Calculated properties

Compound & Space group & System & Theory & Result \\
\hline
NbHfPb$_{2}$O$_{6}$ & P4/mmm, no. 123 & (110) in-plane biaxial strain of +2.4%, no out-of-plane cell relaxation & GGA-PBEsol & electronic density of states near the Fermi level (within about 0.2 eV) 0.382 states/eV per atom; energy relative to the unstrained structure 18.09 meV per atom; average in-plane stress (σ$_{xx}$ + σ$_{yy}$)/2 (tensile > 0) 8.859 GPa \\
Al$_{3}$P$_{2}$As & P3m1, no. 156 & (10$\bar{1}$0) in-plane biaxial strain of +2.25%, no out-of-plane cell relaxation & DFT-LDA & calculated band-gap energy 1.17 eV \\
GaAl2PAs2 & P3m1 & +1.5% uniaxial strain along [0001], other dimensions held & GGA-PBE & average distance from each atom to its closest neighbor 2.446 Å; min. As–1NN distance 2.470 Å; longest As bond length in the first coordination shell 2.509 Å \\
TiSiC$_{2}$ & R3m, no. 160 & biaxial ε$_{∥}$ = -1%, (0001) plane & HSEsol & calculated band-gap energy 1.98 eV \\
TaBiC$_{2}$ & R3m, no. 160 & - & PBE+D3(BJ) & atomic volume 18.5 Å³ per atom \\
HfPdTe2S2 & P2/m & - & PET-OMat-S (machine-learned potential) & atomic volume 24.4 Å³ per atom \\
TaV2ReS8 & P2/m & - & rev-vdW-DF2 & electronic density of states near the Fermi level (within about 0.4 eV) 0.572 states/eV per atom \\
ZnAuMn$_{2}$ & P4/mmm, no. 123 & - & RPBE & net magnetization 0.00 μB per atom \\